AuBi2Sb(10-10) (R-3m), film thickness 3.7 Å; DFT-PBEsol; surface energy: 0.45 J/m^2
orthorhombic perovskite SrZrO3 (Pnma), P incorporated on the O sublattice (P_{O}) (site 2 of 2), 8.33% P doping; r2SCAN+D3(BJ)-ATM (remark: doubtful); calculated largest Eg near the Fermi energy: 1.036 eV
ordered Ta1.75Nb0.25Au (I4mm); DFT-r2SCAN; density of states within about 0.4 eV of the Fermi energy: 0.654 states/eV per atom; mixing enthalpy with respect to P4/nmm Nb2Au and P4/nmm Ta2Au: 0.726 meV atom⁻¹
RuNiSi, thin (001)-oriented layer, ca. 10 Å thick, in the ordered crystal's own setting, outermost Ni sites occupied by Ir; HISS; density of states within about 0.2 eV of the Fermi energy: 0.429 states/eV per atom
EuNiGe3 (I4mm), neutral Xe interstitial, 25-atom cell, from the pure elements; PET-OMat-S (machine-learned potential); E_form: 7.80 eV
SrMgAlSn2 (I-4m2), Sb incorporated on the Sn sublattice (Sb_{Sn}), substitution level 1/10; r2SCAN+SOC (remark: doubtful: it includes the strain energy of another functional's geometry); substitution energy: -0.44 eV
Ni3Fe (Cm), neutral interstitial C (C_{i}), cell size N_atoms = 32; DFT-r2SCAN; displacement d_max of the most displaced host atom: 0.103 Å
La2HfZrO7 (Imma), neutral La vacancy (site 2 of 2), 44-atom cell, from the pure elements; DFT-r2SCAN; E_form: 14.54 eV
Cd6SSe2Te3 (Pmm2); DFT-HSE06; calculated largest Eg near the Fermi energy: 1.334 eV; calculated highest occupied to lowest unoccupied eigenvalue gap: 1.334 eV
lacunar spinel V4GeSe8 (F-43m); DFT-HSE06; largest atomic spin magnetic moment: 1.624 μB
CaMg2CdTe4 (I4/mmm); DFT-PBEsol; B0: 48 GPa
Zr2CoNiSb2 (Fdd2), Fe incorporated on the Co sublattice (Fe_{Co}), substitution level 1/4; PBEsol+DMFT; max. long-lived d moment (PM state): 0.146 μB; maximum short-time (τ = 0) d-shell moment: 1.694 μB
ordered PbSe0.4Te0.6 (C2/m), Na incorporated on the Pb sublattice (Na_{Pb}) (next to 6 Se), substitution level 1/15; DFT-HSE06; calculated largest Eg near the Fermi energy: 1.169 eV; calculated highest occupied to lowest unoccupied eigenvalue gap: 0.000 eV
Ga2Se3S2 (Cm); HLE17; hole effective mass mh* harmonically averaged over directions: 1.477 m_0
CuTiGe (P63mc), neutral vacant Cu site (Va_{Cu}), 36-atom supercell, elemental reference states; SOGGA (remark: doubtful: it includes the strain energy of another functional's geometry); E_form: 0.65 eV
AgInSeO5 (C2/c), neutral In vacancy, 32-atom cell, from the pure elements; MS2 (remark: doubtful: it includes the strain energy of another functional's geometry); E_form: 5.80 eV
La5Ga2 (Ibam); HSE03; calculated bandgap energy: 0.00 eV
Ti2N (P-3m1), Se incorporated on the N sublattice (Se_{N}), substitution level 1/9; OFR2 (remark: doubtful: it includes the strain energy of another functional's geometry); substitution energy: 4.20 eV
Bi2Te2Se (C2/m); rev-vdW-DF2; Hill shear modulus: 19.84 GPa; isotropic Young's modulus in the Voigt–Reuss–Hill (VRH) scheme: 49.32 GPa; isotropic Poisson ratio (VRH): 0.243
La3LuO6 (Pm), N substituting for O (site 1 of 6), 1 in 18; SevenNet-l3i5 (machine-learned potential); substitution energy: 5.33 eV
IrPt8 (I4/mmm), (110) surface, 17.6 Å film; vdW-DF2 (remark: doubtful: it includes the strain energy of another functional's geometry); surface energy: 1.33 J/m^2
BaB6 (Pm-3m), (311) surface, 5.1 Å film; HSE12s (remark: doubtful: it includes the strain energy of another functional's geometry); surface energy: 2.25 J/m^2
BaMnS2O8 (R-3), H incorporated on the O sublattice (H_{O}) (3-fold site), substitution level 1/32; DFT-r2SCAN (remark: doubtful: a label or description may not fit the structure that was computed); average nearest-neighbor distance at the doped site: 1.596 Å
Y3Au5(10-10) (P-62m), film thickness 6.3 Å; DFT-HSE06 (remark: doubtful: it includes the strain energy of another functional's geometry); surface energy: 1.23 J/m^2
ordered Hf0.5Ti0.5S2(100) (P21), film thickness 11.6 Å; DFT-HSE06; surface energy: 0.48 J/m^2
Mo2Ir3B5 (Imm2); DFT-r2SCAN; unit-cell parameter a: 2.883 Å; b-axis length: 15.64 Å; cell length c: 4.701 Å
CaCo2Sb2(100) (I4/mmm), film thickness 8.5 Å; DFT-PBEsol; density of states within about 0.2 eV of the Fermi energy: 0.883 states/eV per atom; electron spin polarization in an energy window around EF: -30.79 %; largest atomic spin magnetic moment: 1.126 μB
Sc6GeTe5(010) (C2/m), film thickness 18.3 Å; DFT-PBEsol; surface energy: 0.71 J/m^2
NbCoP(10-10) (P-62m), film thickness 10.4 Å; HISS; work function φ: 3.70 eV
CaPt3B (P-6m2), neutral interstitial N (N_{i}), cell size N_atoms = 30; DFT-r2SCAN; density of states within about 0.4 eV of the Fermi energy: 0.287 states/eV per atom
Y3IrAl3SnGe (P3), neutral Ir-on-Al antisite (Ir_{Al}), cell size N_atoms = 27; BEEF-vdW; density of states within about 0.4 eV of the Fermi energy: 0.366 states/eV per atom
FrRb2TaTe4(001) (I-42m), film thickness 9.2 Å; HISS; ionisation energy: 5.47 eV